Calculated properties

According to ωB97X-D3(BJ), the product complex of the gas-phase silylation Cu(dmap)2 + Si2H6 → Cu(SiH3)(dmap) + SiH3OCH(CH2N(CH3)2)(CH3) (doublet; dmap: 1-dimethylamino-2-propoxide) has a Cu-N internuclear distance for the bond broken in going from reactants to products of 2.17 angstrom, a Mayer bond order for the copper–nitrogen bond that undergoes cleavage in the reaction of 0.35, a Si···Si separation for the bond broken by the reaction of 3.96 angstrom, a Mayer index for the Si–Si bond that undergoes scission of 0.02, a separation of the copper and silicon atoms between which the reaction forms a bond of 2.35 angstrom and a Mayer bond order of the new Cu–Si bond made by the reaction of 0.90.
At the ωB97X-D3(BJ) level, the gas-phase silylation Cu(iPr-amd) + Si2Cl6 → Cu(SiCl3) + SiCl3N(C(CH3)(NCH(CH3)2))(CH(CH3)2) (iPr-amd: N,N'-diisopropylacetamidinate) shows a reacting Cu-N bond length in reactant 1 of 2.02 angstrom, a MBO(Cu–N) for the reacting bond in the first reactant of 0.97, a Hirshfeld charge of Cu in the first reactant of 0.36 e, a length of the Si-Si bond of the second reactant that undergoes reaction of 2.31 angstrom, a Mayer bond order of the reactive silicon–silicon bond in reactant 2 of 0.90 and a Hirshfeld partial charge on Si at the reaction site of the second reactant of 0.24 e.